We ran PET-OMat-S (machine-learned potential) on the Mg-Ta-Co compound MgTaCo2 (P4/mmm) ((001) plane strained biaxially by +0.8%) and found that its lowest optical phonon at the zone centre (negative if imaginary) is 142.0 cm⁻¹.
When the gallium aluminum arsenide Ga2AlAs3 (P31m) is calculated with r2SCAN, the lowest optical phonon at the zone centre (negative if imaginary) is 65.44 cm⁻¹, the mean lattice thermal conductivity at 300 K is 32.89 W/(m K), the lattice thermal conductivity across the c axis at 300 K is 33.39 W/(m K), the lattice thermal conductivity along the c axis at 300 K is 31.87 W/(m K) and the mean lattice thermal conductivity at 300 K with a single isotope of each element is 33.43 W/(m K).